DFT results

Q: What does r²SCAN+U give for monoclinic MnPtAsO6 (C2/c)?
A: The plasma frequency is 0.47 eV, the rms Fermi velocity is 1.52 ×10⁵ m/s, the resistivity times mean free path is 388 ×10⁻¹⁶ Ω m², the lowest plasma frequency is 0.30 eV, the highest plasma frequency is 0.57 eV and the resistivity times mean free path along best axis is 298 ×10⁻¹⁶ Ω m².